Computed values

Crystal, Symmetry, Case, Theory, Remark, Emission width at 300 K (electron capture at charge 0) [eV]
Rb2ThF6, P-62m, Rb monovacancy, r2SCAN with HSE06 band edges, further charges may be stable, 1.02